Calculated properties

1. CoHfIrSi2 in Cmme: DFT (PBEsol) lattice parameter along the a axis 5.473 Å, unit cell dimension b 9.598 Å, c lattice constant 5.379 Å, density 11.42 g/cm^3, average nearest-neighbor distance ⟨d_NN⟩ 2.382 Å, minimum atomic pair distance r_min 2.227 Å
2. InP2Tl (11-20) in R3m, 10.7 Å film: r2SCAN+SOC (remark: doubtful: it includes the strain energy of another functional's geometry) γ_surf 0.6 J/m²
3. Sb4S3Te3, Cl substituting for S (5-fold site) in a sheet, 1 in 6: DFT (PBEsol) (remark: doubtful: it includes the strain energy of another functional's geometry) substitution energy 0.0 eV
4. ordered LuGa0.5Al0.5O3 in C2/m: SevenNet-0 (machine-learned potential) formation enthalpy -3.0 eV atom⁻¹